Computed values

Y3CBi (Cmmm) / r²SCAN / nearest neighbours (Y–C): 2.43 Å / nearest neighbours (Y–Bi): 3.41 Å
MnFe2F6 (P42/mnm) / r2SCAN+U / shear modulus: 32.1 GPa / Young's modulus: 87.4 GPa / Poisson ratio: 0.36 / density: 4.12 g/cm³ / hydrostatic bulk modulus: 103 GPa / universal anisotropy index: 2.1
CsAcSnS3 (P21/m), 119Sn Mössbauer spectrum / r2SCAN+rVV10 / isomer shift against CaSnO3 or SnO2 (Sn): 2.86 mm/s / quadrupole splitting (Sn): 1.20 mm/s / field gradient Vzz (Sn): -14.4 ×10²¹ V/m² / field gradient's asymmetry (Sn): 0.04
Pb5MgTi2Nb2O15 (Cm) / r²SCAN / electrons per atom (filled shells, Nb 4d): 2.5 / band centre from the valence band top (filled shells, Nb 4d): -4.10 eV / electrons per atom (filled shells, O 2p): 4.9 / band centre from the valence band top (filled shells, O 2p): -2.61 eV
La2FeRh3As4 (P-4m2) / r²SCAN / electrons per atom (filled shells, Rh 4d): 8.3 / band centre from the Fermi level (filled shells, Rh 4d): -2.83 eV / electrons per atom (filled shells, As 4s): 1.5 / band centre from the Fermi level (filled shells, As 4s): -11.81 eV / electrons per atom (filled shells, As 4p): 3.5 / band centre from the Fermi level (filled shells, As 4p): -4.10 eV
Ag3CrF6 (R-3c) / r2SCAN+U / shear modulus: 6.9 GPa / Young's modulus: 19.5 GPa / Poisson ratio: 0.42 / density: 5.60 g/cm³ / hydrostatic bulk modulus: 32.3 GPa / universal anisotropy index: 3.1
Y3Ir2Cu (Pnma) / r²SCAN / formation energy: -0.70 eV/atom
Rb3La2DySe6 (C2/m) / HSE06 (remark: 4f levels left out) / calculated least direct gap: 3.21 eV
Rb2CdSnSe4 (I-42m) / r2SCAN+rVV10 / nearest neighbours (Sn–Se): 2.55 Å / nearest neighbours (Cd–Se): 2.70 Å / nearest neighbours (Rb–Se): 3.48 Å
ZnIn5Se8 (F-43m) / r2SCAN+rVV10 / nearest neighbours (Zn–Se): 2.51 Å / nearest neighbours (In–Se): 2.61 Å
Ta4Ir5Sb5 (I-4) / r2SCAN with spin–orbit coupling / r2SCAN gap with the coupling: 1.11 eV
Rb3TeF (Pm-3m) / r2SCAN+rVV10 / bulk over shear modulus: 1.60 / longitudinal sound speed: 3.18 km/s / transverse sound speed: 1.86 km/s / mean sound speed: 2.06 km/s / Debye temperature: 192 K / minimum lattice thermal conductivity: 0.37 W/(m K)
Cm2SiCl2 (P-3m1) / r2SCAN+rVV10 / electron mass (in the ab plane): 0.23 m_e / electron mass (along c): 0.99 m_e
TiF3 (C2/c) / r2SCAN+U shifted to the HSE06 gap / calculated onset above band gap: 0.33 eV / onset of direct absorption at 10 per μm: 3.24 eV / direct absorption at 589 nm: 0.00 per μm / efficiency of an ideal solar cell 0.5 μm thick by direct absorption: 4.7 %
YZr5Ru6 (Cmmm) / r²SCAN / mean Bader charge (Y): 1.53 e / mean Bader charge (Zr): 1.55 e / mean Bader charge (Ru): -1.55 e
LaCuSi (P63/mmc) / r²SCAN / shear modulus: 48.0 GPa / Young's modulus: 122 GPa / Poisson ratio: 0.27 / density: 5.93 g/cm³ / hydrostatic bulk modulus: 86.0 GPa / universal anisotropy index: 0.32
Hg3(AsO4)2 (P21/c) / r²SCAN / electron mass (at 5° from the normal to the ab plane): 0.33 m_e / electron mass (along b): 0.36 m_e / electron mass (at 5° from a): 0.51 m_e
Mg3AgAu (Pm-3m) / r²SCAN / interband ε2 (3 eV): 4.8 / interband ε2 (5 eV): 2.5
RbCe2Se3 (P63/mmc) / r2SCAN+rVV10 / volume: 30.8 Å³/atom
TaZn2Ga4 (I4/mmm) / r²SCAN / volume: 16.7 Å³/atom
pyrochlore Lu2Ti2O7 (Fd-3m) / r2SCAN shifted to the HSE06 gap / refractive index at long wavelengths: 2.21 / electronic permittivity: 4.88 / refractive index at 589 nm: 2.28 / Abbe number: 25 / onset of direct absorption at 1 per μm: 4.47 eV / calculated onset above band gap: 0.15 eV
MgFe4Rh5 (P4/mmm) / r²SCAN / volume: 13.7 Å³/atom
Tl2Se2O5 (P1) / r2SCAN shifted to the HSE06 gap / onset of direct absorption at 1 per μm: 4.47 eV / calculated onset above band gap: 0.17 eV / onset of direct absorption at 10 per μm: 4.74 eV / direct absorption at 589 nm: 0.00 per μm / efficiency of an ideal solar cell 0.5 μm thick by direct absorption: 0.0 %
Cu2HgF8 (P4/mcc) / r²SCAN / energy above hull: 82 meV/atom / cohesive energy: 2.96 eV/atom / density: 5.36 g/cm³ / formation energy with spin-orbit coupling: -1.563 eV/atom
NiPtAl (I4mm) / r²SCAN / electrons per atom (filled shells, Ni 3d): 9.0 / band centre from the Fermi level (filled shells, Ni 3d): -1.70 eV / electrons per atom (filled shells, Pt 5d): 9.1 / band centre from the Fermi level (filled shells, Pt 5d): -3.99 eV / electrons per atom (filled shells, Al 3p): 2.3 / band centre from the Fermi level (filled shells, Al 3p): -4.84 eV
CuIn2SbO6 (R3) / r²SCAN / bulk over shear modulus: 2.70 / longitudinal sound speed: 5.35 km/s / transverse sound speed: 2.67 km/s / mean sound speed: 2.99 km/s / Debye temperature: 383 K / minimum lattice thermal conductivity: 1.1 W/(m K)
NiP3O9 (P-1) / r2SCAN+U / hole mass (at 18° from [111]): 11 m_e / hole mass (at 22° from [1−1−1]): 34 m_e
LiAgHgCl4 (Imma) / r2SCAN with spin–orbit coupling / r2SCAN gap with the coupling: 1.44 eV
Ta2WZn (P4/mmm) / r²SCAN / colour CIELAB (L*): 79 / colour CIELAB (a*): 3 / colour CIELAB (b*): 4 / colour CIELAB (C*): 5
Ba4CaTi5O15 (P4/mmm) / r²SCAN / electron mass (in the ab plane): 0.69 m_e / electron mass (along c): 0.90 m_e
C6H4CuN5 (P-1) / r2SCAN+rVV10 / elastic constant (C24): -8.8 GPa / elastic constant (C25): 1.1 GPa / elastic constant (C26): -1.9 GPa / elastic constant (C34): -21.0 GPa / elastic constant (C35): 0.7 GPa / elastic constant (C36): -0.1 GPa
BaIr8P4 (I4/m) / r²SCAN / elastic constant (C16): 31.5 GPa